DFT results

Q: What does hybrid DFT (HSE06) give for Ca4 Cl1 I1 N2 (R-3m, No. 166) (+1.2% (11-20) biaxial strain)?
A: The calculated E_g is 3.34 eV.